AlN [P63mc], Li interstitial at a threading edge dislocation, Burgers vector 1/3⟨11-20⟩, line along [0001], glide plane (1-100), core structure: 4 ring, one defect per 10.0 Å of line
functional: r²SCAN
nearest-neighbour distance of Li in the bulk, charge state +1: 1.92 Å
Löwdin charge of Li in the bulk, charge state +1: 0.85 e